Computed values

Hf4MoS (No. 12); r²SCAN; states at Fermi level with spin-orbit coupling 0.53 per eV per atom
Sc11Pt4In9 (No. 65); r²SCAN; states at Fermi level with spin-orbit coupling 0.41 per eV per atom
ordered Au7In0.5Al0.5 (No. 38); r²SCAN; states at Fermi level with spin-orbit coupling 0.30 per eV per atom
CaRuIrC2 (No. 119); r²SCAN; states at Fermi level with spin-orbit coupling 0.39 per eV per atom; cohesive energy with spin-orbit coupling 5.82 eV/atom
Ti2TaRu3 (No. 123); r²SCAN; states at Fermi level with spin-orbit coupling 0.42 per eV per atom; cohesive energy with spin-orbit coupling 6.55 eV/atom
CoSbSe (No. 10); r²SCAN; states at Fermi level with spin-orbit coupling 0.44 per eV per atom
Ba3La4Te8 (No. 12); r2SCAN+rVV10; states at Fermi level with spin-orbit coupling 0.36 per eV per atom
Co2NiPt (No. 25); r²SCAN; states at Fermi level with spin-orbit coupling 0.90 per eV per atom; cohesive energy with spin-orbit coupling 4.78 eV/atom
La6CoPtIn2 (No. 2); r²SCAN; states at Fermi level with spin-orbit coupling 0.77 per eV per atom
Ta2IrSi2 (No. 12); r²SCAN; states at Fermi level with spin-orbit coupling 0.29 per eV per atom; cohesive energy with spin-orbit coupling 6.77 eV/atom
HfTaMo14 (No. 65); r²SCAN; states at Fermi level with spin-orbit coupling 0.49 per eV per atom
Hf2ZrFe4As4 (No. 6); r²SCAN; states at Fermi level with spin-orbit coupling 0.27 per eV per atom